Calculated properties

crystal, space group, system, functional, remark, result, experiment
hexagonal Y-Ni-Ga-Bi compound YNi3GaBi, P-6m2, -, SevenNet-l3i5 (machine-learned potential), -, volume 17 Å³ per atom, -
MgZnS2, P4/mmm, -, SevenNet-0 (machine-learned potential), -, shear modulus (Hill average) 36.83 GPa; Young's modulus (Hill average) 94.95 GPa; elastic constant C11 132.1 GPa; elastic constant C12 33.83 GPa; elastic constant C13 59.60 GPa; elastic constant C33 105.5 GPa, -
tetragonal barium lead zirconium oxide BaPbZr2O6, I4mm, (001) plane strained biaxially by +0.8%, PET-OMAD-S (machine-learned potential), -, "energy relative to the unstrained cell 1.537 meV/atom; mean in-plane stress, positive in tension 2.110 GPa", -
orthorhombic cesium cobalt selenide Cs2CoSe2, Ibam, "+1.6% biaxial strain parallel to (100), zero out-of-plane strain", DFT-PBEsol, not the ground state, net moment 0.6 μB per atom, -
Sn4Se5S3, Cm, Cm order with 50% unlike pairs, PET-MAD-S 1.6+D3(BJ) (machine-learned potential), -, volume 25 Å³ per atom, -
orthorhombic BTO, -, -, SevenNet-l3i5 (machine-learned potential), -, energy of formation -3.1 eV per atom, BaTiO3 (P4mm): formation enthalpy -1653 kJ/mol (298 K)
Ruddlesden-Popper strontium orthotitanate, -, -1% uniaxial strain parallel to [100], vdW-DF-cx, -, calculated smallest direct gap 2.184 eV, -
Sn6SSe3Te2, C2/m, +1.2% biaxial strain in the (001) plane, PET-OMat-S (machine-learned potential), -, volume 29 Å³ per atom, -
trigonal chromium manganese selenide CrMnSe2, P-3m1, P = 5 GPa, DFT-r2SCAN, not the ground state, density of states within about 0.2 eV of the Fermi level 0.493 states/eV per atom; spin polarisation near the Fermi level 25.48 %; largest spin moment on one atom 3.980 μB, -
cubic ruthenium aluminide (RuAl), Pm-3m, in the CoAl lattice, SevenNet-0 (machine-learned potential), -, shear modulus (Hill average) 39.60 GPa; Young's modulus (Hill average) 115.3 GPa; elastic constant C11 448.9 GPa; elastic constant C12 420.2 GPa; elastic constant C44 75.97 GPa; Poisson's ratio (Hill average) 0.455, "unstrained RuAl (B2, Pm-3m): Young's modulus 267 GPa"
demicheleite-(Br) (bismuth sulfide bromide), -, (100) plane strained biaxially by -1.5%, PBE+D3, doubtful, mean electron mass 0.37 electron masses, -
monoclinic molybdenum sulfide selenide (MoSeS), C2/m, "+2% biaxial strain parallel to (100), zero out-of-plane strain", r2SCAN+D3(BJ), -, mean distance to the nearest neighbour 2.455 Å; shortest distance from Mo to its first shell of neighbours 2.411 Å; longest distance from Mo to its first shell of neighbours 2.545 Å, -
AuCuSnBi, P3m1, -1% biaxial strain in the (11-20) plane, DFT-PBE, -, lattice constant a 4.426 Å; lattice constant c 5.319 Å; density 10.71 g/cm³; mean distance to the nearest neighbour 2.723 Å; shortest distance from Cu to its first shell of neighbours 2.607 Å; longest distance from Cu to its first shell of neighbours 2.858 Å, -
hexagonal palladium germanide Pd2Ge, P6_3/mmc, -, LAK, -, density of states within about 0.2 eV of the Fermi level 0.435 states/eV per atom, -
In3GaN4, P3m1, "+1.5% biaxial strain in the (0001) plane, other dimensions held", DFT-HSE06, -, calculated band gap 0.9 eV, -
rhombohedral gold scandium oxide AuScO2, R-3m, -, DFT-PBEsol, -, density 8.363 g/cm³; mean distance to the nearest neighbour 2.049 Å; lattice constant a 3.221 Å; lattice constant c 18.16 Å; mean distance from the Sc site to its 6 nearest neighbours 2.110 Å, -